baddeleyite (ZrO2), N-Cl pair (N_O–Cl_O), charge -1, spin 1/2, on the O site with 4 Zr at a mean 2.21 Å and the O site with 3 Zr at a mean 2.09 Å, about C1 symmetry, nucleus: Zr with 7 O at 2.06 to 2.30 Å, 5.56 Å from the atom with the most spin by DD-PBE0 on HSE06 geometries (remark: hardly checked against measurements for such a metal; much of the isotropic part may be the PAW potential's error; the isotropic part is numerically unsure by about 3 MHz; the orbital term is left out, and may be large; the isotropic part lacks core polarization) -> a_iso(⁹¹Zr) -5.62 MHz
ordered Hf0.5Zr0.5O2 in Pc, H-Ta pair (H_i–Ta_Hf), polar orthorhombic phase, Hf and Zr in alternate (001) planes, charge +1, spin 1/2, about C1 symmetry, nucleus: Zr with 7 O at 2.04 to 2.25 Å, 3.46 Å from the atom with the most spin by DD-PBE0 on HSE06 geometries (remark: hardly checked against measurements for such a metal; this charge is never the stable one; the isotropic part is numerically unsure by about 3 MHz; the isotropic part lacks core polarization) -> a_iso(⁹¹Zr) -11.5 MHz
ZrSiO4 in I41/amd, vacancy-vacancy pair (V_Si–V_O), charge -3, spin 1/2, about Cs symmetry, nucleus: Zr with 7 O at 2.14 to 2.30 Å, with the most spin by PBEsol on HSE06 geometries (remark: hardly checked against measurements for such a metal; much of the isotropic part may be the PAW potential's error; the isotropic part is numerically unsure by about 3 MHz; the orbital term is left out, and may be large; the isotropic part lacks core polarization) -> a_iso(⁹¹Zr) -88.2 MHz